Calculated properties

r2SCAN meta-GGA run on interstitial C atom at the 48.9° asymmetric Σ51 grain boundary (1 -4 0)/(-10 -2 7) of bcc Mo, position 3 in the MLIP stability order of 123 sites (most stable = 1), coverage of 0.81 solute atoms per nm² finished: d_min(C-Mo) = 2.07 Å, net atomic charge of the C solute from Bader analysis = -1.53 e, Voronoi cell volume of the C solute = 10.6 Å3